Calculated properties

Formula, Symmetry, System, Method, Atomic RMSD from ideal lattice sites [Å], "ε₁,max over all cells, relative to the perfect crystal at equal volume, ±2 points [%]"
cubic Cu, Fm-3m, "random substitution of copper by ruthenium, 5.8 per 100 lattice sites", PBEsol, 0.03, 0.3
orthorhombic TiSi2, Fddd, "random substitution of silicon by tin, 6.2 per 100 lattice sites, or 9% of the Si sites", PBEsol, 0.09, 0.3